Computed values

PBE predicts that RuCoTiSi6 [I4mm] has a DOS near EF (about ±0.2 eV) of 0.443 states/eV per atom.
MACE-MPA-0 (machine-learned potential) gives ReNi4 [I4/m] a c44 of 157.2 GPa, a VRH Poisson's ratio of 0.292, a polycrystalline P-wave velocity of 5.928 km/s, a transverse acoustic velocity vT in polycrystalline form of 3.215 km/s and a ΘD (elastic) of 470.6 K.